{"formula": "KICl₂", "sg": "No. 194", "xc": "r2SCAN+D3(BJ)-ATM", "⟨ε∞⟩": 2.644, "long-wavelength refractive index n∞ averaged over polarisation directions": 1.626, "optical anisotropy Δn (ne − no)": 0.479}